DFT results

low-density amorphous InGaZnO4 (5.53 g/cm³), Ga atom (with a share of the trapped electrons; neighbours O at 1.88, 1.91 and 1.93 Å; nearest metal In at 2.62 Å; 3.0 Å from the defect) at interstitial H (charge -1; as a hydroxyl; nearest metals Ga at 2.6 Å, Ga at 2.7 Å, Zn at 2.8 Å, In at 2.9 Å and In at 3.0 Å) | HSE06 on r²SCAN geometries (remark: such values missed their lab check; a learned potential made the glass; metals trap two of the electrons, and in HSE06 such forms are almost never as stable as charge +1; includes a lasting rearrangement of the glass) | ⁷¹Ga quadrupolar coupling constant C_Q 26.3 MHz | electric-field-gradient (EFG) asymmetry η 0.30
amorphous Ga2O3, Ga atom (bonded to 4 O and 1 H; to 5 O without the defect; 2.01 Å from the defect) at an O vacancy holding one H (charge +1; as H on metal; the missing O was bonded to 3 Ga; nearest metals Ga at 1.7 Å, Ga at 2.0 Å, Ga at 2.0 Å, Ga at 2.9 Å and Ga at 3.1 Å) | LAK on r²SCAN geometries (remark: such values missed their lab check; a learned potential made the glass) | ⁷¹Ga quadrupolar coupling constant C_Q 14.3 MHz
amorphous In-Ga-Zn oxide (In:Ga:Zn = 1:3:2), Ga atom (bonded to 4 O; 3.37 Å from the defect) at an O vacancy holding two H (charge +2; as one H on metal and a hydroxyl; the missing O was bonded to 2 Ga and 1 Zn; nearest metals Ga at 1.9 Å, Ga at 2.0 Å, Zn at 2.9 Å, Ga at 3.3 Å and Ga at 3.3 Å) | HSE06 on r²SCAN geometries (remark: such values missed their lab check; a learned potential made the glass) | ⁷¹Ga quadrupolar coupling constant C_Q -13.6 MHz
amorphous In-Ga-Zn oxide (In:Ga:Zn = 2:2:1), Ga atom (bonded to 5 O; 3.96 Å from the defect) at interstitial H (charge -1; as H on metal; nearest metals In at 1.9 Å, In at 2.0 Å, In at 2.2 Å, Zn at 2.9 Å and Ga at 3.2 Å) | LAK on r²SCAN geometries (remark: such values missed their lab check; a learned potential made the glass; usually not the lowest form at this charge) | ⁷¹Ga quadrupolar coupling constant C_Q 16.8 MHz